Formula; Symmetry; Method; Remark; Magnetic moment [μB per atom]
YCd(CO3)2; R-3, no. 148; r²SCAN; the magnetic order is undecided; 0.06
BaZrSe3; Fddd; r2SCAN+rVV10; -; 0.00
Zn4AlP; F-43m; DFT-LDA; -; 0.00
Cr2GeO5; P-1, no. 2; r²SCAN; -; 0.00
RbSbBrF3; P-1, no. 2; r²SCAN; -; 0.00
Hf3Ni3Sb4; R3m, no. 160; r2SCAN+rVV10; -; 0.00
cesium magnesium fluoride; R-3m, no. 166; r²SCAN; -; 0.00
Cs2NiFeO4; Cm, no. 8; r2SCAN+rVV10; -; 0.25
NaMg4CuAg4; P4/m, no. 83; r²SCAN; -; 0.00
ScOs3B4; Cmcm, no. 63; r²SCAN; -; 0.00
AgCr2Te3I; R-3m, no. 166; r²SCAN; -; 0.86
mercury chromite; Fd-3m, no. 227; HSE; -; 0.86
ZrVO3(PO4); R3; r2SCAN+U; -; 0.00
Mg10O10S; P2, no. 3; r2SCAN+rVV10; -; 0.00
palladium(II) disulfate; P2_1/c, no. 14; r²SCAN; -; 0.00
Li2AuP; Pnma, no. 62; HSE; -; 0.00
RbLaO2; R-3m; HSE; -; 0.00
B2O3; Fmm2; HSE; -; 0.00
NiZr2S4; Cm, no. 8; r²SCAN; -; 0.00
Sc2ZnGa; P4/mmm, no. 123; r²SCAN; -; 0.00
CaY3H6; R-3m; r²SCAN; -; 0.04
InCrO3; R3c; GGA-PBEsol; -; 0.00
RbTi2HTe2; P4/mmm; r2SCAN+rVV10; -; 0.05
YHf4Ga4As; Pmmn, no. 59; r²SCAN; -; 0.00
CsLuSn; P4/nmm, no. 129; r²SCAN; -; 0.00
LiAlVO3; C2/m, no. 12; r²SCAN; -; 0.00
LiOsIF5; P4/n, no. 85; r²SCAN; -; 0.00
Mn2Ga2S5; P-3m1, no. 164; r2SCAN+rVV10; -; 0.00
LiGdO2; Pnma, no. 62; HSE; -; 0.00
Co2Cl5; C2/m, no. 12; r2SCAN+U+rVV10; the magnetic order is undecided; 0.00
BiNbO4; P-1; r²SCAN; -; 0.00
Ba2SrNb2O8; R-3m, no. 166; r²SCAN; -; 0.00